Computed values

a mean-field microkinetic model on RPBE//rev-vdW-DF2 (worse than guessing on published processes) predicts that thermal atomic layer deposition of Rh on the (211) face of rhodium from (η4-buta-1,3-diene)(η5-cyclopentadienyl)rhodium(I) followed first by O2 and then by H2 (doses: 10 Pa for 2 s then 100 Pa for 10 s then 100 Pa for 10 s, with 5 s purges) (remark: this model missed its lab check; every site acts as a step edge in the model; the precursor already loosens a ligand as it lands; the model has no sink for the precursor's carbon, so any that stays limits growth; saturation is unsure, as dense layers rebuild the surface; self-limited growth) has a net Rh growth per cycle at 200 °C of 1.8 atoms/nm² and a net Rh growth per cycle at 300 °C of 2.5 atoms/nm².